Calculated properties

amorphous InGaZnO4 with 6.9 OH/nm², reaction O-H* + O-SiH2(NHtBu)* → (O)2SiH2* + tBuNH2 (later ligand exchange; following O-H* + SiH2(NHtBu)2 → O-SiH2(NHtBu)* + tBuNH2; the grafted Si is bonded to one O of the surface), 1.16 nm² cell by r2SCAN+rVV10 (remark: one patch of a glass that a learned potential made; the saddle covers only part of the step) → ΔE_ZPE of activation 0.05 eV
α-Al2O3, C incorporated on the Al sublattice neighboring Si incorporated on the Al sublattice, charge +2, atom: C with 3 O at 1.30 Å, part of the defect by r²SCAN → QTAIM atomic charge of C in the ground state 2.31 e
Al(C2H5)2Cl adsorbed on Al/Ni-terminated NiAl(110) by optB88-vdW//rev-vdW-DF2 (remark: the same calculation in rev-vdW-DF2 missed its lab check) → adsorbate binding energy (negative = attractive) -1.41 eV, formation energy relative to Al(s), CH4(g), HCl(g) and H2(g) 0.09 eV
the gas-phase dissociative ionization e⁻ + RuCpMe → RuMe + Cp⁺ + 2 e⁻ by CCSD(T)//ωB97X-D3(BJ) (remark: not checked against measurements; some of this molecule's thresholds have a large triples correction) → thermochemical reaction threshold ΔE(0 K) 12.64 eV
Rh(111) with adsorbed N2H4 and no other surface species or termination layer, coverage 1.01 per nm², intact by rev-vdW-DF2 (remark: the same calculation in r2SCAN+rVV10 missed its lab check) → electronic adsorption energy ΔE_ads, exothermic negative -1.58 eV
amorphous phase of In-Ga-Zn-O with 1:2:1 cation stoichiometry, Ga atom (bonded to 4 O; 3.36 Å from the defect) at an O vacancy (charge 0; the missing O was bonded to 1 In and 2 Ga; nearest metals Ga at 1.4 Å, In at 1.7 Å, Ga at 2.9 Å, Zn at 3.3 Å and Ga at 3.4 Å) by r²SCAN (remark: not checked against measurements; a learned potential made the glass; with the core hole its sign may differ) → initial-state gallium 1s core-electron binding energy minus its mean value in the film without defects -0.15 eV, initial-state ΔBE(Ga 1s) vs. the same atom without the defect -0.25 eV
the aqueous oxidation of the Si-Si bond of SiH(OH)-SiH2 in the ring SiH(OH)(SiH2)4 (a cluster model of amorphous silicon) by H2O2, 3 further explicit waters, etchant at 1 mol/L, multistep oxidation by r2SCAN-D4/SMD//B3LYP-D4 (remark: this method missed its lab check) → complexation free energy at 25 °C (reactant complex minus separated reactants) 17.8 kJ/mol, first transition-state Gibbs energy referenced to infinitely separated reactants (silicon–oxygen bond formation and 3 hydrogen transfers, 25 °C) 54.6 kJ/mol, Gibbs free energy change for forming the intermediate adduct from the separated reactants at 25 °C 54.7 kJ/mol, G(TS2) − G(separated reactants) for Si–O bond making, Si–Si and O–O bond breaking and H transfer at 25 °C 41.6 kJ/mol, ΔG of the product complex vs. separated reactants (25 °C) -503.1 kJ/mol
hydrogenated amorphous silicon carbide (SiC:H) with 42% H (modelled as Si40C44H60), reaction Si-CH3 + H2O → Si-OH + CH4 of one molecule with one Si-CH3 bond, mean over 3 typical bonds by r2SCAN+rVV10 (remark: this method missed its lab check on reaction energies; the glass is a bond-switching model) → energy change on reaction (starting from the free gas and the empty glass, by-product lost to the gas phase, negative if energetically favoured) -1.30 eV
the gas-phase dissociative electron attachment e⁻ + Rh(MeCp)(C4H6) → Rh(C4H6) + MeCp⁻, ligand: butadiene by PBE0-D3(BJ)//ωB97X-D3(BJ) (remark: not checked against measurements) → thermochemical reaction threshold ΔE(0 K) 2.74 eV
gas-phase dissociative electron attachment e⁻ + GaMe2(O2CH) → GaMe(O2CH)⁻ + CH3 by PBE0-D3(BJ)//ωB97X-D3(BJ) (remark: not checked against measurements) → thermochemical reaction threshold ΔE(0 K) 1.68 eV
amorphous-phase ZrSiO4, reaction Si-O + H2O → Si-OH + H-O of one molecule with one Si-O bond, at one 1.64 Å bond picked for a low transition state, with the attacked Si bonded to 4 O, and the leaving O to 1 Si and 2 Zr at angles of 100° and 137° to the bond by transition-state theory on r2SCAN+rVV10 (remark: not checked against measurements; a learned potential made the glass; other bonds change too; may be several orders of magnitude too high; the search is unsure in glasses with a metal; the highest of 2 saddles; includes the molecule's move from another atom, where it may react more easily; the attacked bond doesn't fully break; no tunnelling or back reaction) → log10 of the reaction rate constant k in s⁻¹ at 25 °C, starting from the molecular precursor state beside the bond -5.7
CH3C(CH3)C(CH3)CH3 adsorbed on the Ru(0001) surface by detailed balance with unit sticking on rev-vdW-DF2 (remark: this method missed its lab check on binding energies) → common logarithm of the desorption rate coefficient k_des in s⁻¹ at 200 °C 5.7, common logarithm of the desorption rate coefficient k_des in s⁻¹ at 300 °C 8.0, common logarithm of the desorption rate coefficient k_des in s⁻¹ at 400 °C 9.5
gaseous Ru(OAc)⁺, triplet, cation of: (acetato)ruthenium by PBE0-D3(BJ)//ωB97X-D3(BJ) (remark: the singlet is spin-contaminated, so the true gap is probably about twice this) → S–T gap E_singlet − E_triplet (without ZPVE) 0.38 eV
the gas-phase dissociation Ru(CO)(CNMe)⁻ → Ru(CNMe)⁻ + CO, CNMe: methyl isocyanide by ωB97M-V//ωB97X-D3(BJ) (remark: not checked against measurements) → 0 K dissociation energy 1.79 eV
gaseous CaS, name: calcium monosulfide by binary-encounter-Bethe (BEB) theory on Hartree-Fock orbitals with an ωB97M-V threshold (remark: not checked against measurements) → k_iz (Maxwellian, T_e = 2 eV) 4.2e-15 m³/s, k_iz (Maxwellian, T_e = 3 eV) 1.7e-14 m³/s, k_iz (Maxwellian, T_e = 5 eV) 5.9e-14 m³/s, k_iz (Maxwellian, T_e = 10 eV) 1.7e-13 m³/s
gas-phase dissociative electron attachment e⁻ + Ga(CH2SiMe3)Cl2 → Ga(CH2SiMe3)Cl + Cl⁻ by ωB97M-V//ωB97X-D3(BJ) (remark: not checked against measurements) → thermochemical reaction threshold ΔE(0 K) 0.79 eV